{"formula": "La-Au-Al compound LaAu3Al3", "sg": "Pmmn", "case": "(100) face, slab thickness = 8.8 Å", "xc": "PBEsol", "density of states within about 0.2 eV of the Fermi energy [states/eV per atom]": 0.466}
{"formula": "Hf-Nb-Al compound Hf2NbAl", "sg": "Cmcm", "case": "(010) face, slab thickness = 9.9 Å", "xc": "PBEsol", "density of states within about 0.2 eV of the Fermi energy [states/eV per atom]": 1.108}
{"formula": "Ta-Pd compound TaPd3", "sg": "P2_1/m", "case": "(001) face, slab thickness = 9.0 Å", "xc": "PBEsol", "density of states within about 0.2 eV of the Fermi energy [states/eV per atom]": 0.719}
{"formula": "Mn3Pt2Ni5", "sg": "Pmmm", "case": "(110) surface, 8.4 Å film", "xc": "r2SCAN", "density of states within about 0.2 eV of the Fermi energy [states/eV per atom]": 0.631, "near-EF spin polarization [%]": -54.43, "largest atomic spin magnetic moment [μ_B]": 4.041}
{"formula": "Au4In2SnSb (gold indium tin antimonide)", "sg": "I4/mmm", "xc": "HISS", "remark": "doubtful", "density of states within about 0.2 eV of the Fermi energy [states/eV per atom]": 0.269}
{"formula": "Sc-Ni-Cu compound Sc2NiCu6", "sg": "C2/m", "case": "(001) face, slab thickness = 11.2 Å", "xc": "r2SCAN+rVV10", "density of states within about 0.2 eV of the Fermi energy [states/eV per atom]": 0.550}
{"formula": "ZrTe2 (zirconium telluride)", "sg": "P6_3mc", "xc": "SOGGA", "density of states within about 0.2 eV of the Fermi energy [states/eV per atom]": 0.348}
{"formula": "Ag-Al compound Ag3Al4", "sg": "R-3m", "xc": "TASK", "density of states within about 0.2 eV of the Fermi energy [states/eV per atom]": 0.271}
{"formula": "PtNi3Cu2Al4", "sg": "P3m1", "case": "(11-20) surface, 8.0 Å film", "xc": "HSE06", "density of states within about 0.2 eV of the Fermi energy [states/eV per atom]": 0.360}
{"formula": "Hf2CrN3 (hafnium chromium nitride)", "sg": "Immm", "case": "(010) face, slab thickness = 8.9 Å", "xc": "WC", "density of states within about 0.2 eV of the Fermi energy [states/eV per atom]": 0.231, "near-EF spin polarization [%]": -48.82, "largest atomic spin magnetic moment [μ_B]": 2.989}
{"formula": "BaMg2Si2 (barium magnesium silicide)", "sg": "I4/mmm", "case": "(100) face, slab thickness = 11.5 Å", "xc": "vdW-DF-cx", "remark": "doubtful", "density of states within about 0.2 eV of the Fermi energy [states/eV per atom]": 0.334}
{"formula": "SrZn2AlSi", "sg": "I4mm", "case": "(100) surface, 10.6 Å film", "xc": "r2SCAN+D3(BJ)", "density of states within about 0.2 eV of the Fermi energy [states/eV per atom]": 0.281}
{"formula": "TaMo2S6 (tantalum molybdenum sulfide)", "sg": "Cm", "xc": "vdW-DF3-opt2", "density of states within about 0.2 eV of the Fermi energy [states/eV per atom]": 0.303}
{"formula": "Nb-W-Mo compound Nb2W2Mo", "sg": "Fmm2", "xc": "LDA", "density of states within about 0.2 eV of the Fermi energy [states/eV per atom]": 0.546}
{"formula": "Fe-Pt-Pd compound Fe4Pt2Pd3", "sg": "C2/m", "case": "(001) face, slab thickness = 15.3 Å", "xc": "r2SCAN+rVV10", "density of states within about 0.2 eV of the Fermi energy [states/eV per atom]": 0.668, "near-EF spin polarization [%]": -65.01, "largest atomic spin magnetic moment [μ_B]": 3.420}
{"formula": "RhCoP", "sg": "P4/nmm", "case": "(100) surface, 8.8 Å film", "xc": "HSE06", "density of states within about 0.2 eV of the Fermi energy [states/eV per atom]": 0.486}
{"formula": "Ni5SiSe2", "sg": "I4/mmm", "case": "2D form, layer count 3", "xc": "LDA", "density of states within about 0.2 eV of the Fermi energy [states/eV per atom]": 0.537}
{"formula": "Rh-Ga compound RhGa3", "sg": "P4_2/mnm", "case": "(100) face, slab thickness = 12.9 Å", "xc": "HSE06", "density of states within about 0.2 eV of the Fermi energy [states/eV per atom]": 0.297}
{"formula": "Ta5W4Zn", "sg": "P4/mmm", "case": "(101) surface, 9.5 Å film", "xc": "r2SCAN", "density of states within about 0.2 eV of the Fermi energy [states/eV per atom]": 0.637}
{"formula": "Mg-Rh-In compound Mg2Rh3In", "sg": "P4/mmm", "case": "(101) face, slab thickness = 11.9 Å", "xc": "PBEsol", "density of states within about 0.2 eV of the Fermi energy [states/eV per atom]": 0.600}
{"formula": "Ta3V2C5", "sg": "C2/m", "case": "(100) surface, 8.9 Å film", "xc": "r2SCAN", "density of states within about 0.2 eV of the Fermi energy [states/eV per atom]": 0.319}
{"formula": "TiPdIn", "sg": "P63/mmc", "case": "(10-10) surface, 12.0 Å film", "xc": "r2SCAN+D3(BJ)", "density of states within about 0.2 eV of the Fermi energy [states/eV per atom]": 0.901}
{"formula": "Hf2ZrVN4 (hafnium zirconium vanadium nitride)", "sg": "R3m", "xc": "r2SCAN+SOC", "density of states within about 0.2 eV of the Fermi energy [states/eV per atom]": 0.465}
{"formula": "Nb-Au compound Nb8Au", "sg": "I4/mmm", "case": "(100) face, slab thickness = 19.3 Å", "xc": "PBEsol", "density of states within about 0.2 eV of the Fermi energy [states/eV per atom]": 1.054}